Computed values

formula & space group & theory & remark & result & experiment \\
\hline
BaReO3 & P63mc & DFT-PBEsol & - & mean atomic volume 15.3 Å3/atom & - \\
LiMgIn$_{2}$ & F$\bar{4}$3m, cubic & DFT (LDA) & doubtful: it includes the strain energy of another functional's geometry & ΔH$_{f}$ -0.13 eV atom⁻¹ & - \\
Pd$_{2}$Au$_{3}$ & P4/mmm, tetragonal & DFT (LDA) & doubtful & electronic density of states near the Fermi level (within about 0.2 eV) 0.464 states/eV per atom & - \\
titanium dioxide & P6$_{2}$22, hexagonal & DFT-PBE & doubtful & directional harmonic mean hole mass ⟨1/m$_{h}$*⟩⁻¹ 1.740 mₑ & TiO2 (anatase, I41/amd): hole mass = 0.8 m_e (298 K) \\